First-principles data

We ran DFT-r2SCAN on CdO7P2Sr in P21/c and found that its mean atomic volume is 13.7 Å³/atom.